α-Li$_3$N, +1.5% biaxial strain in the (10-10) plane | DFT-PBEsol (remark: without LO-TO splitting) | highest-frequency Γ mode without LO–TO splitting: 639 cm^-1
CaYGaO$_4$ (calcium yttrium gallium oxide) in I4mm | MACE-MPA-0 (machine-learned potential) (remark: without LO-TO splitting) | highest-frequency Γ mode without LO–TO splitting: 706 cm^-1